Computed values

low-density amorphous InGaZnO4 (5.53 g/cm³), Zn atom (neighbours O at 1.89, 1.93 and 2.14 Å; H at 1.67 Å; nearest metal Zn at 2.80 Å; 1.67 Å from the defect) at an O vacancy holding one H (charge -1; as H on metal; the missing O was bonded to 1 In and 2 Zn; nearest metals Zn at 1.2 Å, In at 1.9 Å, Zn at 2.1 Å, Ga at 3.1 Å and Zn at 3.7 Å); HSE06 on r2SCAN geometries (remark: such values missed their lab check; a learned potential made the glass; metals trap two of the electrons, and in HSE06 such forms are almost never as stable as charge +1; includes a lasting rearrangement of the glass); quadrupole coupling C_Q of ⁶⁷Zn: 23.4 MHz; field-gradient asymmetry η: 0.39